Si–H oxidation in SiH(SiH3)2–H (Si cluster model) by H2O2(aq), 4 additional explicit water molecules, 1 M etchant, stepwise oxidation by PBE0-D3(BJ)/SMD//B3LYP-D4 (remark: this method missed its lab check) => Gibbs energy barrier at 25 °C (largest rise from the reactants or any minimum reached first) 129.6 kJ/mol, log10 of the Eyring rate per bond in s⁻¹ (25 °C, 1 mol/L of etchant) -9.9